Simulation summary

| Compound | System | Theory | Remark | Result |
|---|---|---|---|---|
| solid Ti(C5H4SiMe3)(C7H7) (C5H4SiMe3 has SMILES C[Si](C)(C)c1cc[cH-]c1, C7H7 has SMILES C1=CC=C[CH-]C=C1) | molecular crystal, space group P21/c, 4 formula units per primitive cell, hypothetical packing copied from the Zr analogue | r2SCAN-D4//rev-vdW-DF2 | the same calculation in rev-vdW-DF2 missed its lab check on differences between like compounds | static sublimation energy without vibrational contributions 98.5 kJ mol⁻¹; molar sublimation enthalpy Δ_subH_m(298 K) 93.1 kJ mol⁻¹; D4 dispersion contribution to the static sublimation energy 64.3 kJ mol⁻¹ |
| solid Mo(C9H15N2Si)2O2 (C9H15N2Si has SMILES Cc1cccc([N-][Si](C)(C)C)n1) | molecular crystal, space group P21/c, 4 formula units per primitive cell | rev-vdW-DF2 | this method missed its lab check on differences between like compounds; this functional's sublimation energies depend on the pseudopotentials | static sublimation energy without vibrational contributions 162.7 kJ mol⁻¹; Δ_subH at 298 K (approximated by static Δ_subE − 2RT) 157.8 kJ mol⁻¹; E_coh (relative to isolated molecules at the in-crystal geometry) 169.8 kJ mol⁻¹; molecular relaxation energy (gas-phase minimum minus isolated molecule at its crystal geometry) -7.1 kJ mol⁻¹ |